We ran r²SCAN+rVV10 on AgC4NH3I (P-1) and found that its mean Bader basin volume (Ag) is 21.7 Å³, its mean Bader basin volume (C) is 10.0 Å³, its mean Bader basin volume (N) is 13.7 Å³, its mean Bader basin volume (H) is 6.5 Å³ and its mean Bader basin volume (I) is 45.3 Å³.